Computed values

Task: estimate the rev-vdW-DF2 result for AgTaCl6 (R-3, no. 148) (at 0.5 GPa) (remark: without LO-TO splitting).
Answer: ω_max(Γ) 371 1/cm

Task: estimate the MACE-MPA-0+D3(BJ) (machine-learned potential) result for Cs2PbZn2S4 (C2/m) (remark: without LO-TO splitting).
Answer: ω_max(Γ) 300 1/cm

Q: What does MACE-MPA-0 (machine-learned potential) give for Ga3AlP2Sb2 (P3m1, no. 156) (remark: without LO-TO splitting)?
A: The ω_max(Γ) is 386 1/cm.

Q: What does LDA give for V2Sn (I4/mmm, no. 139) (at 9 GPa) (remark: without LO-TO splitting)?
A: The ω_max(Γ) is 309 1/cm.